DFT results

| Compound | Symmetry | Method | Result |
|---|---|---|---|
| ZnAlAsS | Pca21 | DD-r2SCANH with spin-orbit coupling | lowest direct band-to-band transition energy minus band gap in DD-r2SCANH 0.00 eV |
| HgGaSbTe | R3m | r2SCAN | crystal density 6.76 g/cc; decomposition energy (negative if stable) 12 meV/atom; cohesive energy per atom 2.24 eV atom⁻¹; DOS at EF 0.00 per eV per atom |